Simulation summary

Y-doped 180° (010) domain wall (Y on the Hf site) in the polar orthorhombic Pca2_1 phase of HfO2, tetragonal mode in phase across the wall, in-register polar layers, -1 charge state, defect position (0, 0, 0) in nonpolar parent cell units, one defect every 53 Å² of wall, non-crossing wall motion (O within its cation tetrahedron) by PBEsol on r2SCAN+rVV10 geometries (remark: not checked against measurements) -> barrier for the same area of wall without the defect 0.234 eV
the gas-phase reaction VCl3(SMe) → VCl3 + SMe by a collision-limit estimate on CCSD(T)//PBE0-D3(BJ) (remark: not checked against measurements; the program warned about an electronic state) -> log10 of an upper bound on the high-pressure rate constant in s⁻¹ (200 °C) -8.9, log10 of an upper bound on the high-pressure rate constant in s⁻¹ (300 °C) -4.2, log10 of an upper bound on the high-pressure rate constant in s⁻¹ (400 °C) -0.8
α-cristobalite SiO2(101) with a single-silanol density of 4.9 nm⁻², band of the bend of CH bonded to two C and Hf (mixed with the C-C stretch of CH bonded to two C and Hf; the highest in wavenumber of 6 such; 2 modes per cell) at the reacting site after the step O-H* + HfCp(NMe2)3 → O-Hf(C5H5)(NMe2)2* + HNMe2, 1.6 nm² surface cell by PBEsol (remark: such values missed their lab check in r2SCAN+rVV10; the product may have lower forms) -> harmonic wavenumber (intensity-weighted mean) 1428 cm-1
Hf(NMe2)4 adsorbed on hydroxylated monoclinic HfO2(-111), with 2.3 terminal OH, 2.3 bridging OH and 2.3 H2O per nm², molecular adsorption, coverage 0.76 nm⁻² by RPA@PBEsol//r2SCAN+rVV10 (remark: not checked against measurements; at best metastable, as a reacted form is lower in r2SCAN+rVV10; a bond of the surface opens) -> adsorption energy (negative if bound) -1.28 eV
bare α-Al2O3(0001), surface O atom (bonded to 2 Al, and to Si of the adsorbate; 0.4 Å above the adsorbate-free surface's top heavy atom) beside reacted SiMe3F (split into C2H6FSi (on Al and O) and CH3 (on Al)), coverage 0.73 per nm² by HSE06 ΔSCF on r2SCAN+rVV10 geometries (remark: its lab check passed, but had no case like this; other products may be lower) -> core-level O 1s binding energy (from the vacuum level of the adsorbate-free surface, calibrated to one measured line) 536.79 eV, core-level O 1s binding-energy shift (relative to the substrate's own line) 1.56 eV
Si(100)-(2×1):Cl with one Cl per dimer atom, reaction HfCl4 → HfCl4 (which only trades Cl with the surface, and is left with no bond to it), surface cell area 1.18 nm² by rev-vdW-DF2//r2SCAN+rVV10 (remark: r2SCAN+rVV10 missed its lab check on barriers) -> activation barrier (from the adsorbed state) 0.81 eV, transition-state energy (relative to the separated reactants) 0.52 eV
Br atom transfer from adsorbed NbBr5 to the Si-terminated NbSi2(10-12) surface, leaving NbBr4* by rev-vdW-DF2 (remark: this method missed its lab check; it probably has a faster way to split) -> activation barrier from the adsorbed reactant 0.13 eV, energy of the transition state relative to the gas-phase reactant -2.76 eV
amorphous silicon oxycarbide with 9% C and no H (modelled as Si42C10O64), one NH3 molecule, at one cell's bottleneck, in a ring of 9 Si, 2 C and 7 O atoms, centred 1.71 Å from the nearest atom of the undisturbed glass, closest contact N to Si 1.90 Å by transition-state theory on r2SCAN+rVV10 (remark: not checked against measurements; the glass is a bond-switching model; for the intact gas, which may also react with the glass; uncertain by an order of magnitude or more; a real film may be far more permeable) -> log10 of the permeability in mol/(m s Pa) (that cell's, dilute gas, 200 °C) -21.9, log10 of the permeability in mol/(m s Pa) (that cell's, dilute gas, 400 °C) -20.2, log10 of the permeability in mol/(m s Pa) (that cell's, dilute gas, 900 °C) -18.5
the reaction CH3OH* → CH3O* + H* on Si-terminated IrSi(011) (axes b < a < c) by optB88-vdW//rev-vdW-DF2 (remark: the same calculation in rev-vdW-DF2 missed its lab check) -> activation barrier from the adsorbed reactant 0.23 eV, energy of the transition state relative to the gas-phase reactant -0.72 eV
organosilicate glass (SiCOH) with one methyl group to three Si (modelled as Si30C10O55H30), one He atom, at one cell's bottleneck, centred 2.08 Å from the nearest atom of the undisturbed glass, closest contact He to H 2.19 Å by transition-state theory on r2SCAN+rVV10 (remark: not checked against measurements; the glass is a bond-switching model; uncertain by an order of magnitude or more; a real film may be far more permeable) -> log10 of the permeability in mol/(m s Pa) (that cell's, dilute gas, 25 °C) -13.4, log10 of the permeability in mol/(m s Pa) (that cell's, dilute gas, 200 °C) -13.1, log10 of the permeability in mol/(m s Pa) (that cell's, dilute gas, 400 °C) -12.9
β-trisilicon tetranitride, nearest-neighbor O_i–Al_Si pair, charge +1, spin 1, about C1 symmetry, nucleus: N with 2 Si at 1.77 to 1.78 Å and 1 Al at 1.88 Å, with the most spin by r2SCAN on HSE06 geometries -> quadrupole coupling eQVzz/h of ¹⁴N 2.74 MHz, net spin on the atom (in its Voronoi cell) 0.556 electrons
amorphous mixed oxide of indium, gallium and zinc in the atomic proportions 3:1:1, Ga atom (bonded to 4 O at 1.83 to 1.93 Å), quenched, defect-free, sample ID 1 by HSE06 on r2SCAN geometries (remark: such values missed their lab check; a learned potential made the glass) -> quadrupole coupling C_Q of ⁷¹Ga -17.6 MHz
O3* dissociation to O2* + O* at the (211) surface of iridium by harmonic transition-state theory on RPBE//rev-vdW-DF2 (remark: it probably has a faster way to split; no saddle, as the path falls straight to the products) -> log10 of the backward rate constant in s⁻¹ (300 °C, per site at unit coverages) -10.9, log10 of the reaction probability per collision from the gas (300 °C) 0.0
the gas-phase reaction NH3 + cyclo[OSiH2OSiH2OSiH2OSiH2] → NH2SiH2OSiH2OSiH2OSiH2OH, second reactant: a molecular model of a siloxane ring of four Si; surface modeled: silica by transition-state theory with Eckart tunneling on ωB97M-V//ωB97X-D3(BJ) (remark: not checked against measurements) -> log10 of the reaction probability per collision (100 °C, high-pressure limit) -21.8, log10 of the reaction probability per collision (200 °C, high-pressure limit) -18.1, log10 of the reaction probability per collision (300 °C, high-pressure limit) -15.7, log10 of the reaction probability per collision (400 °C, high-pressure limit) -14.0
adsorbed CH3C(CH)CH3 on Si-terminated TaSi2(10-12) by RPBE//rev-vdW-DF2 (remark: the same calculation in rev-vdW-DF2 missed its lab check) -> formation energy (against CH4(g) and H2(g)) 3.86 eV
initially bare amorphous InGaZnO4, after replacing 7.7 O per nm² by 2 Cl each, reaction O(surface) + 2 HCl(g) → 2 Cl(surface) + H2O(g), 1.16 nm² cell by rev-vdW-DF2//r2SCAN+rVV10 (remark: not checked against measurements; a rebuilt layer, which a real surface needn't reach; one patch of a glass that a learned potential made) -> mean reaction energy (from zero up to this coverage) -1.70 eV, mean reaction energy (from 6.0 per nm² up to this coverage) -1.08 eV